Formula & Symmetry & Theory & Result \\
\hline
rhombohedral Sn$_2$Ir$_3$Ti$_2$ & R3m & BEEF-vdW & DOS near E$_F$ (about ±0.2 eV) 1.086 states/eV per atom \\
rhombohedral InAl$_3$Cd$_2$O$_8$ & R-3m & PBEsol & ΔE$_f$ -2.24 eV atom⁻¹ \\